Calculated properties

cubic sodium niobium oxide, at 8 gigapascals
functional: HSE06+BSE
binding energy of the lowest direct exciton: 0.306 eV
energy of the lowest bright exciton: 3.601 eV
refractive index at 589 nm with excitons: 2.454